Simulation summary

formula, space group, case, theory, surface energy γ [J m-2]
Li2Ru4Ga3, I4/mmm, (001) surface, r2SCAN+rVV10, 0.48
trigonal GeSi4Cl2(0001), P-3m1, -, r2SCAN+D4, 0.08
Rb4Nb4SbO6(B2O5)3(BO3), P1, (100) surface, DFT (r2SCAN), 0.28
rhombohedral Zr8In3N9(0001), R-3m, -, DFT (r2SCAN), 0.30